Simulation summary

When PtPd2Cd [P4/mmm] is calculated with r2SCAN+SOC, the cell volume per atom is 16 A^3/atom.
We ran PBEsol on TaTiSi [I4/mmm] and found that its formation energy per atom is -0.6 eV/atom.
When LaHg3Al [I4mm] (biaxially strained by -0.5% in the (001) plane) is calculated with LDA, the average DOS within approximately ±0.2 eV of the Fermi level is 0.395 states/eV per atom, the strain energy is 0.328 meV per atom and the average in-plane stress (σxx + σyy)/2 (tensile > 0) is -0.434 GPa.
We ran PBEsol on AgBGeO4 [I-4] and found that its formation energy per atom is -1.6 eV/atom.
We ran WC on RbMgAuS2 [Cmme] and found that its calculated energy band gap is 2.2 eV.
When CdSiF6 [R-3] (biaxially strained by +1% in the (10-10) plane) is calculated with PBEsol, the cell volume per atom is 13 A^3/atom.
We ran vdW-DF2 on YSc2GaC [P4/mmm] and found that its average DOS within approximately ±0.2 eV of the Fermi level is 0.241 states/eV per atom.
We ran HSE06 on Rb5TlC2O6F2 [Pm] and found that its formation energy per atom is -1.9 eV/atom.
When CaZnW2O8 [I-4] is calculated with PBEsol (remark: doubtful: the cell and its end members may not have kept one structure), the alloy formation enthalpy from the I41/a parent compounds CaWO4 and ZnWO4 is 29.37 meV per atom.
We ran OFR2 on Ta3WCo2 [Fmm2] and found that its cell volume per atom is 15 A^3/atom.
When Rb2AuBi [Cmcm] is calculated with PET-OMat-S (machine-learned potential), the formation energy per atom is -0.4 eV/atom.
We ran HSE06 on Ba2SrCu3O6 [C2/m] (biaxially strained by +2.4% in the (100) plane) and found that its cell volume per atom is 15 A^3/atom.